DFT results

*MoO2I2 → *MoOI2 + *O on t-MoSi2(112) (tetragonal phase, Si-terminated)
functional: r2SCAN+rVV10//rev-vdW-DF2
remark: the same calculation in rev-vdW-DF2 missed its lab check; the surface itself rearranges
activation energy from the adsorbed reactant: 0.34 eV
transition-state energy relative to the gas-phase reactant: -3.44 eV

H2O adsorbed on bare θ-TaN(0001), ending in Ta, coverage 1.12 per nm², intact
functional: RPBE
remark: the same calculation in r2SCAN+rVV10 missed its lab check; the surface is metastable, as it has a lower form; at best metastable, as a reacted form is lower in r2SCAN+rVV10
adsorbate binding energy Eb (more negative = stronger binding): -0.43 eV

gaseous TaFCl4, name: tetrachlorofluorotantalum
functional: PBE0-D3(BJ)//ωB97X-D3(BJ)
remark: not checked against measurements
IE_v: 11.22 eV
IP_ad: 10.32 eV
vertical electron affinity: 1.83 eV
AEA: 2.42 eV
E(neutral) − E(anion) at the anion's equilibrium geometry: 2.77 eV

3C-silicon carbide, substitutional Ir on the Si site
functional: r2SCAN with HSE06 band edges
remark: spin-orbit coupling matters here, and is left out; less sure for a partly filled d or f shell
ε(+/0) − Ev: 2.00 eV
Ec − ε(+/0): 0.22 eV

amorphous SiO2 with 4.1 OH per nm², reaction [C2H3O2]* + HfCl4 → Cl* + [C2H3O2]HfCl3 at a full inhibitor layer of acetic acid (bound by AcOH + OH* → C2H3O2* + H2O; 3.4 per nm²), 1.45 nm² cell
functional: ωB97M-V//r2SCAN+rVV10
remark: not checked against measurements; one patch of a glass that a learned potential made; the separated products may be too high; the slab has a lower form
E(separated products) − E(separated reactants): 0.10 eV

amorphous Si3N4, surface groups: 4.3 NH2/nm² + 4.3 NH/nm², inhibitor layer of butanal (bound by butanal → C4H8O*, opening a bond of the surface), lateral cell area: 1.16 nm²
functional: rev-vdW-DF2//r2SCAN+rVV10
remark: r2SCAN+rVV10 missed its lab check on layers' densities and losses; one more molecule would fit; one patch of a glass that a learned potential made; the slab has a lower form; this layer may not form
saturation uptake per unit area, until sites run out or further molecules gain over 0.5 eV less than the first: 0.9 molecules per nm²

the gas-phase dissociation RhS → Rh + S
functional: ωB97M-V//ωB97X-D3(BJ)
remark: not checked against measurements; a ground state's spin is unsure; an atom's spin-orbit lowering may be too small
energy required to break the bond at T = 0 K: 3.56 eV

hydroxylated β-Ga2O3(010), with 5.8 terminal OH and 5.8 bridging OH per nm², surface Ga atom (bonded to 6 O; 3.2 Å below the surface's top heavy atom; one of 4 alike)
functional: HSE06 ΔSCF on r2SCAN+rVV10 geometries
remark: its lab check passed, but had no case like this
Ga 2p3/2 BE shift from the substrate signal: 0.01 eV

In-Ga-Zn oxide (amorphous, 4:1:1 metal atomic ratio), O atom (bonded to 3 In and 1 Zn; 2.69 Å from the defect) at an O vacancy holding two H (charge 0; as two H on metals; the missing O was bonded to 3 In and 1 Zn; nearest metals In at 2.1 Å, In at 2.1 Å, In at 2.1 Å, In at 3.3 Å and In at 3.8 Å)
functional: HSE06 on r2SCAN geometries
remark: such values missed their lab check; a learned potential made the glass; includes a lasting rearrangement of the glass
¹⁷O QCC (C_Q): 2.40 MHz

aqueous-phase scission of the Si-C linkage by HF in the SiF3-CH3 cluster representing a low-κ SiCOH dielectric, 2 additional explicit water molecules, 1 M etchant, associative mechanism
functional: ωB97M-V/C-PCM//B3LYP-D4
remark: this method missed its lab check; the change with temperature is unreliable
log10 k (Eyring, per bond, k in s⁻¹, 80 °C, 1 M etchant): -11.3

Mo(CH2CHCH2)(CO)2* → Mo(CO)2* + CH2CHCH2* on Mo(110)
functional: harmonic transition-state theory on rev-vdW-DF2
remark: this method missed its lab check on barriers; the barrier may be too low, as DFT didn't follow the whole path
log10 of the forward rate coefficient in s⁻¹ at 200 °C: 6.1
log10 of the forward rate coefficient in s⁻¹ at 300 °C: 7.3
log10 of the forward rate coefficient in s⁻¹ at 400 °C: 8.1
common logarithm of the rate constant of the back reaction in s⁻¹ per site, at 300 °C and unit coverages: 5.6

surface-hydroxylated m-ZrO2(-111) (4.5 OH_br/nm²), C atom (bonded to 2 C and N) of intact adsorbed aniline, areal coverage of 0.75 per square nanometer
functional: PBEsol ΔSCF on r2SCAN+rVV10 geometries
remark: not checked against measurements; a bond of the surface opens
C 1s XPS chemical shift with respect to aniline in the gas phase (C bonded to N and 2 C): -0.80 eV

clean ruthenium (0001) surface, tetrakis(dimethylamido)hafnium adsorbed on a full inhibitor layer of bis(dimethylamino)dimethylsilane (bound by SiMe2(NMe2)2 → SiC6H17N2* + ½ H2; 1.9 per nm²), less one molecule per cell,, lateral cell area 1.57 nm², under 10 Pa of gas
functional: transition-state theory on optB88-vdW//r2SCAN+rVV10
remark: not checked against measurements; with estimated vibrations
common logarithm of the fraction of sites occupied by the intact molecule at equilibrium at 250 °C, disregarding reactions: -3.1

Si(100)-(2×1) with one Cl on each dimer atom and adsorbed SiH2, coverage 0.85 per nm², reacted: SiH2Cl (with Cl from the surface, on Si)
functional: RPBE-D3//r2SCAN+rVV10
remark: not checked against measurements; other products may be lower
ΔE_ads, reactive, from the gas phase (exothermic < 0): -2.65 eV

cyclo-CH2CH2CH2CH2CH2CH2CHCH_ads at the Rh(211) surface
functional: rev-vdW-DF2
remark: this method missed its lab check on binding energies
free energy of adsorption with harmonic vibrational contributions at 200 °C and 10 Pa: -0.74 eV
free energy of adsorption with harmonic vibrational contributions at 300 °C and 10 Pa: -0.46 eV
free energy of adsorption with harmonic vibrational contributions at 400 °C and 10 Pa: -0.18 eV

InGaZnO4 with an amorphous structure, O atom (bonded to 1 In, 1 Ga and 2 Zn; 3.82 Å from the defect) at interstitial H (charge -1; as a hydroxyl; nearest metals In at 2.4 Å, Zn at 2.5 Å, Ga at 2.6 Å, Zn at 2.9 Å and In at 3.0 Å)
functional: HSE06 on r2SCAN geometries
remark: such values missed their lab check; a learned potential made the glass; the structure isn't a minimum in HSE06; it may ionize in a larger cell; metals trap two of the electrons, and in HSE06 such forms are almost never as stable as charge +1
¹⁷O QCC (C_Q): 3.09 MHz

CH2NH_ads → CH2N_ads + H_ads on aluminum-terminated Al3Ti(110)
functional: rev-vdW-DF2
length of the breaking N-H bond in the transition state: 1.43 Å
ν_imag of the transition state (magnitude, slab frozen): 1192 1/cm
net QTAIM charge on the adsorbate in the transition state: -1.92 e
zero-point energy contribution to the forward activation barrier: -0.20 eV

product complex of the gas-phase silylation WH2Cp2 + SiH4 → WH2(SiH3)Cp + CpH, multiplicity: singlet
functional: r2SCAN-D4//ωB97X-D3(BJ)
remark: not checked against measurements; strong spin-orbit coupling is left out
relative enthalpy at 298 K (vs. separated reactants): -6.7 kJ/mol

O interstitial in amorphous In-Zn-O (In:Zn = 5:1), at a site where it rests at charge 0 as a peroxide ion, with O bonded to Zn at 2.05 Å, In at 2.30 Å, In at 2.37 Å, and O bonded to In at 2.12 Å, In at 2.23 Å, In at 2.39 Å, Fermi level at the conduction band minimum, against ½O2
functional: r2SCAN
remark: a learned potential made the glass; not checked against measurements, and a related check on crystals missed; a single hole may be bound too weakly; one site in one model; includes a lasting rearrangement of the glass
defect formation energy E^f[X^q] for q = -1: 0.18 eV

amorphous indium zinc oxide with an atomic In:Zn ratio of 1:3, Zn atom (bonded to 4 O; 2.39 Å from the defect) at an O vacancy holding one H (charge +1; as H on metal; the missing O was bonded to 1 In and 3 Zn; nearest metals Zn at 1.9 Å, Zn at 2.0 Å, In at 2.3 Å, Zn at 2.4 Å and Zn at 3.1 Å)
functional: r2SCAN
remark: such values missed their lab check; a learned potential made the glass
⁶⁷Zn quadrupolar coupling constant C_Q: 40.1 MHz
quadrupole asymmetry parameter η: 0.64

c-indium oxide, substitutional Si on the In site, Wyckoff site 8a, coordination number 6 with O ligands, mean distance 2.18 Å, optimal growth conditions for this dopant, elemental-referenced chemical potentials -3.03 eV (Si) and -0.02 eV (In)
functional: r2SCAN with HSE06 band edges
remark: not checked against measurements
charge-state +1 formation energy (EF at the VB maximum): -1.24 eV
defect formation energy at mid-gap: 0.06 eV

native oxide of molybdenum, modeled as amorphous MoO3 with 4.1 OH per nm², reaction Ru(tmm)(CO)3 → Ru(tmm)(CO)2* + CO (Ru(tmm)(CO)3 = tricarbonyl(trimethylenemethane)ruthenium) at a full inhibitor layer of acetic acid (bound by AcOH + OH* → C2H3O2* + H2O; 4.1 per nm²), less one molecule per cell,, lateral cell area: 1.46 nm²
functional: rev-vdW-DF2//r2SCAN+rVV10
remark: not checked against measurements; a structure isn't fully relaxed; one patch of a glass that a learned potential made; the reference layer relaxed to a lower form
ΔE_rxn (separated reactants → adsorbed products): 0.61 eV

AlN(0001), with NH2 on three in four of the top Al atoms and NH3 on the rest, RuO4 adsorbed, 1.00 nm² cell
functional: rev-vdW-DF2//r2SCAN+rVV10
remark: not checked against measurements; the polar slab has an unscreened field
adsorption energy for molecular (undissociated) adsorption, negative if favourable: -0.40 eV

monoclinic hafnium oxide, substitutional Cr on the Hf site, charge +2, spin 1, about C1 symmetry, nucleus: Cr with 6 O at 1.65 to 2.18 Å, part of the defect and with the most spin
functional: PBEsol on HSE06 geometries
remark: a lower, rearranged state exists; not a gapped ground state in this method
∫(ρ↑ − ρ↓) dV over the atom's Voronoi cell: 1.024 electrons